Calculated properties

Calculations on a neutral aluminum-on-cadmium antisite defect (Al_{Cd}) in sodalite-type Cd4Al6O12S (46-atom cell) with PBEsol yield a computed widest gap near the Fermi level of 2.627 eV and a computed gap between filled and empty levels of 0.000 eV.

Calculations on trigonal Au2AgInSb (11-20) (space group No. 156) (6.4 Å film) with r2SCAN yield a surface energy of 0.6 J/m2.

Calculations on ScZnGaO4 (space group R3m) with mBJ yield a computed widest gap near the Fermi level of 4.046 eV and a computed gap between filled and empty levels of 4.046 eV.

Calculations on orthorhombic CaAuZn3 (space group No. 63) with PBEsol yield a computed band gap of 0.0 eV.